First-principles data

Formula; Functional; Result
SnS2/HfNI vdW heterojunction; r2SCAN+rVV10 with HSE06 band edges; conduction band lineup (SnS2 measured from HfNI) -1.064 eV
WSe2/ZrSeS vdW heterojunction; r2SCAN+rVV10 with HSE06 band edges; conduction band lineup (WSe2 measured from ZrSeS) 1.313 eV